| crystal | symmetry | case | functional | calculated VBM–CBM gap [eV] | expt. |
|---|---|---|---|---|---|
| delta-SnAu | P63/mmc | +1.6% isotropic strain within the (11-20) plane | r2SCAN | 0.00 | unstrained SnAu (B8_1, P63/mmc): band gap 0 eV (a metal, no gap) |